DFT results

We ran the study of a defect (r2SCAN, against HSE06's band edges) on a Fᵢ center in TiGeO₄ [P2/c] and found that its formation energy of the defect with the Fermi level at mid-gap, under growth conditions that favour it is 3.93 eV and its mid-gap formation enthalpy ΔHf of the F interstitial (Δμ_F = 0 relative to the element) is 1.24 eV. We ran hybrid DFT (HSE06) on SrZnSbF [P4/nmm] and found that its calculated direct gap Eg^dir is 0.56 eV and its calculated Eg (with SOC) is 0.34 eV. When Sr₃W₂O₉ [C2/c] is calculated with DFT (r2SCAN), the net magnetic moment μ is 0.0 Bohr magnetons per atom. When Be15Al4O21 [P31m] is calculated with DFT (r2SCAN), the mean atomic volume is 7 Å³ per atom. When a (230)-oriented Be₃MoN₄ surface [Pmn2₁] is calculated with DFT (r2SCAN), the surface energy is 1.1 J m⁻². When NaBaMnAlS4 [I-4] is calculated with hybrid DFT (HSE06), the net magnetic moment μ is 0.0 Bohr magnetons per atom. When a (201)-oriented Hf₂TaSi₂ surface [P4/mbm] is calculated with DFT (r2SCAN), the surface energy is 2.3 J m⁻². We ran DFT (r2SCAN) on Ir₃Cu₃Ga₈ [R3̄m] (no spin) and found that its mean atomic volume is 15 Å³ per atom. When InAl₂As₃ [Cc] is calculated with hybrid DFT (HSE06), the calculated band gap is 2.0 eV. When Pd₃Au [P6₃/mmc] is calculated with DFT (r2SCAN), the shear modulus G is 45 GPa and the elastic modulus is 124 GPa. When a V_Te⁰ center in SrPbTe₂ [I4₁/amd] is calculated with r2SCAN+rVV10, the total magnetic moment change ΔM upon vacancy formation is 0.00 Bohr magnetons. We ran RPBE on a (001)-oriented Ir₂Be₂Zn surface [I4/mmm] and found that its RPBE ΔE_ads(*C) is 3.13 eV. When AgHg₂BS₄ [Pmn2₁] is calculated with r2SCAN+rVV10, the formation energy from the elements is -0.3 eV per atom. When LuCo2Si2 [I4/mmm] is calculated with DFT (r2SCAN), the shear modulus G is 111 GPa and the elastic modulus is 272 GPa. When NaBaAgSiO₄ [P2₁3] is calculated with DFT (r2SCAN), the net magnetic moment μ is 0.0 Bohr magnetons per atom. When Rh2Ga3As4 [P-4m2] is calculated with r2SCAN+rVV10, the D_calc is 6.43 g/cc, the E_coh per atom is 3.94 eV per atom and the density of states at the Fermi level is 0.453 per eV per atom. We ran hybrid DFT (HSE06) on La2W2O9 [Pbcn] and found that its calculated direct gap Eg^dir is 3.70 eV. We ran DFT (r2SCAN) on Rb₄BaCaH₈ [Pmna] and found that its shear modulus G is 9 GPa and its elastic modulus is 22 GPa. When Ta₂Se [P4/ncc] is calculated with r2SCAN+rVV10, the energy barrier for interlayer sliding is 0.91 meV Å⁻² and the barrier height for layer gliding (at the higher-barrier gap where there are two) is 0.91 meV Å⁻². We ran r2SCAN+rVV10 on a (110)-oriented francium astatide surface [Pm3̄m] and found that its electron affinity Eea calculated with a semilocal XC functional is 1.97 eV and its semilocal ionisation potential IP = E_vac − EV is 5.19 eV. When Sc₂TaN₂ [P4/nmm] is calculated with DFT (r2SCAN), the mean atomic volume is 13 Å³ per atom. We ran r2SCAN+rVV10 on PdSb₁₈Te₉ [P2/m] and found that its formation energy from the elements is -0.1 eV per atom. We ran r2SCANh on Lu₁₂AuTa₃O₂₈ [P1̄] and found that its formation energy from the elements is -3.4 eV per atom. We ran r2SCAN+U on O3-lithium iron(III) oxide and found that its shear modulus G is 79 GPa and its elastic modulus is 198 GPa. We ran r2SCAN+rVV10 on a (331)-oriented zinc-blende cadmium telluride surface (remark: may be polar) and found that its surface energy is 0.5 J m⁻². When Sb2Te3 [Pmma] is calculated with r2SCAN+D4, the ⟨γ⟩_Wulff is 0.24 J m⁻², the dominant facet family's share of the equilibrium crystal shape (ECS) area is 34 %, the equilibrium crystal shape (ECS) flatness is 1.68, the elongation of the Wulff polyhedron is 1.58, the sphericity of the equilibrium crystal shape is 0.84 and the E_form (5 nm NP) is -0.024 eV per atom. We ran r2SCAN+rVV10 on Cs₂Cu₂SnSe₂S₂ [C2/c] and found that its mean atomic volume is 30 Å³ per atom. We ran DFT-PBEsol on TiPtSi [F4̄3m] and found that its shear modulus G is 74 GPa and its elastic modulus is 195 GPa. We ran DFT (r2SCAN) on Zr8Si8Sb3AsTe4 [Cmm2] and found that its net magnetic moment μ is 0.0 Bohr magnetons per atom. We ran DFT (r2SCAN) on Na₂Pb₂TeSe₂ [R3̄m] and found that its incompressibility is 38 GPa. When Pt2Hf7N6 [P-3m1] is calculated with DFT (r2SCAN), the mean atomic volume is 13 Å³ per atom. We ran DFT (r2SCAN) on manganese mononitride [I4/mmm] and found that its formation energy from the elements is -0.5 eV per atom.